Calculated properties

1. Ti3NbCo12 [Cmmm]: PET-OMat-S (machine-learned potential) G_Hill 92.54 GPa, VRH Young's modulus 238.2 GPa, Hill-averaged Poisson ratio 0.287, polycrystalline P-wave velocity 6.055 km/s, polycrystalline transverse sound velocity 3.310 km/s, elastic Debye temperature θD 485.5 K